{"compound": "FrTlCl3", "system": "(110) slab, roughly 8 Å in thickness, outermost Cl sites occupied by F", "method": "r²SCAN", "EA [eV]": 3.65}
{"compound": "ScTeCl", "space_group": "Pmmn", "method": "r2SCAN+D3(BJ)", "theoretical Eg [eV]": 0.66}
{"compound": "Ti3AgCu4", "space_group": "Pmm2", "system": "neutral antisite Cu on the Ag sublattice, supercell size: 32 atoms, reference: pure elements", "method": "r²SCAN", "formation energy [eV]": -0.35}
{"compound": "LaHI2", "system": "neutral La vacancy in a sheet, 64-atom host supercell", "method": "GGA-PBEsol", "EA [eV]": 5.81}
{"compound": "Cd2SnS2Se", "space_group": "P3m1", "system": "(11-20) facet, 4.0 Å slab", "method": "r²SCAN", "surface energy [J/m^2]": 0.22}
{"compound": "Mo2SiGe3", "space_group": "Cm", "system": "neutral Ge vacancy (next to 5 Ge and 5 Mo), 36-atom host supercell", "method": "GGA-PBEsol", "density of states within about 0.4 eV of the Fermi energy [states/eV per atom]": 0.373}
{"compound": "CuGaSiSe4", "space_group": "I-4", "system": "Cd substituting for Ga, 1 in 5", "method": "mBEEF", "theoretical largest spacing between adjacent energy levels near the Fermi level [eV]": 1.953, "theoretical HOMO-LUMO gap [eV]": 0.000}
{"compound": "Ta2WGe6", "space_group": "C222", "system": "(001) facet, 13.4 Å slab", "method": "HSE", "theoretical Eg [eV]": 0.00}
{"compound": "Sc8P3S4O", "space_group": "R-3m", "system": "Se-for-P substitution, sublattice concentration 1/6", "method": "HISS", "density of states within about 0.4 eV of the Fermi energy [states/eV per atom]": 0.326}
{"compound": "Hf5Se4", "space_group": "I4/m", "method": "GGA-PBEsol", "bulk modulus [GPa]": 97}
{"compound": "BaRu2O6", "space_group": "Pbam", "method": "SevenNet-l3i5 (machine-learned potential)", "formation energy per atom [eV/atom]": -1.40}
{"compound": "Zr2Ti3Ge4", "space_group": "P2_1/c", "system": "(010) facet, 10.3 Å slab", "method": "SevenNet-0 (machine-learned potential)", "surface energy [J/m^2]": 1.83}
{"compound": "LiBaBiI5Cl", "space_group": "P1", "method": "DD-r2SCANH", "theoretical Eg [eV]": 3.89}
{"compound": "NaCNS", "space_group": "Pnma", "system": "(010) surface, 10.0 Å film", "method": "LDA", "EA [eV]": 1.86}
{"compound": "Y8Ge3TeSe4", "space_group": "R-3m", "system": "S-for-Se substitution (site 1 of 2), sublattice concentration 1/8", "method": "GGA-PBEsol", "energy of substitution [eV]": -0.56}
{"compound": "Mg3CdZn3O7", "space_group": "R3m", "system": "neutral antisite Mg on the Zn sublattice (site 1 of 3), 42-atom host supercell", "method": "LDA", "theoretical largest spacing between adjacent energy levels near the Fermi level [eV]": 0.593, "theoretical HOMO-LUMO gap [eV]": 0.593}
{"compound": "Hf2Sn2S7Se", "space_group": "Pm", "system": "neutral S vacancy (site 6 of 7), supercell size: 24 atoms, reference: pure elements", "method": "GGA-PBEsol", "remark": "doubtful: it includes the strain energy of another functional's geometry", "formation energy [eV]": 1.69}
{"compound": "Hf2Ti2S5Se3", "space_group": "P3m1", "system": "Nb-for-Hf substitution (site 1 of 2), sublattice concentration 1/8", "method": "HSE06+D3(BJ)", "remark": "doubtful: it includes the strain energy of another functional's geometry", "energy of substitution [eV]": 2.11}
{"compound": "Ni3Ga7", "space_group": "Im-3m", "system": "neutral Ga vacancy (7-fold site), 40-atom host supercell", "method": "HSE", "density of states within about 0.4 eV of the Fermi energy [states/eV per atom]": 0.238}
{"compound": "Ba4Cu4Co2O4SeS3", "space_group": "Amm2", "method": "HSE", "net spin moment [Bohr magnetons per atom]": 0.33}
{"compound": "chalcopyrite magnesium germanium diphosphide", "system": "Pb-for-Ge substitution, 12.5% Pb-doped", "lab value": "undoped MgGeP2 (sphalerite, F-43m): band gap = 2.0 eV", "method": "SOGGA", "theoretical largest spacing between adjacent energy levels near the Fermi level [eV]": 1.131, "theoretical HOMO-LUMO gap [eV]": 1.131}
{"compound": "Ga2B5P6Sb", "space_group": "R3m", "system": "neutral Ga-on-B antisite (site 1 of 5), 42-atom cell", "method": "HSE", "theoretical largest spacing between adjacent energy levels near the Fermi level [eV]": 0.742, "theoretical HOMO-LUMO gap [eV]": 0.742}
{"compound": "monocalcium silicate-walstromite", "method": "AK13", "theoretical largest spacing between adjacent energy levels near the Fermi level [eV]": 7.385, "theoretical HOMO-LUMO gap [eV]": 7.385}
{"compound": "Mg2Pt9Ag", "space_group": "P4/mmm", "system": "In substituting for Mg, 1 in 8", "method": "HSE", "energy of substitution [eV]": 0.83}